Computed values

Cd3Mg3S5Te (P3m1) by SevenNet-0 (machine-learned potential) (remark: without LO-TO splitting) → highest phonon wavenumber at q = 0 (without LO–TO splitting) 336 cm^-1
CsLiMnTe2 (I-4m2), -1.6% biaxial strain in the (001) plane by DFT (r2SCAN) (remark: not the ground state; without LO-TO splitting) → highest phonon wavenumber at q = 0 (without LO–TO splitting) 322 cm^-1
BeZn4S4Te (R3m) by MACE-MPA-0 (machine-learned potential) (remark: without LO-TO splitting) → highest phonon wavenumber at q = 0 (without LO–TO splitting) 536 cm^-1
InGa3PSb3 (Amm2) by DFT (PBEsol) (remark: without LO-TO splitting) → highest phonon wavenumber at q = 0 (without LO–TO splitting) 286 cm^-1
Ga3Al2As4Sb (Imm2) by DFT (r2SCAN) (remark: without LO-TO splitting) → highest phonon wavenumber at q = 0 (without LO–TO splitting) 379 cm^-1
In6AlAs6Sb (R3m), at 4 GPa by DFT (r2SCAN) (remark: without LO-TO splitting) → highest phonon wavenumber at q = 0 (without LO–TO splitting) 376 cm^-1
CuTeF6 (Fm-3m) by SevenNet-0 (machine-learned potential) (remark: without LO-TO splitting) → highest phonon wavenumber at q = 0 (without LO–TO splitting) 443 cm^-1
antifluorite Mg2Ge (Fm-3m) by DFT (PBEsol) (remark: without LO-TO splitting) → highest phonon wavenumber at q = 0 (without LO–TO splitting) 253 cm^-1
GeSi6C7 (R3m) by DFT (PBEsol) (remark: without LO-TO splitting) → highest phonon wavenumber at q = 0 (without LO–TO splitting) 930 cm^-1
MgZn2Sc2O6 (R3m), on the lattice of MgZn2In2O6 by DFT (PBEsol) (remark: without LO-TO splitting) → highest phonon wavenumber at q = 0 (without LO–TO splitting) 615 cm^-1
Cs2MgPbCl6 (Fm-3m) by PET-MAD-S 1.6 (machine-learned potential) (remark: without LO-TO splitting) → highest phonon wavenumber at q = 0 (without LO–TO splitting) 281 cm^-1
Ti3Zn2Al (Cmmm) by DFT (PBEsol) (remark: without LO-TO splitting) → highest phonon wavenumber at q = 0 (without LO–TO splitting) 339 cm^-1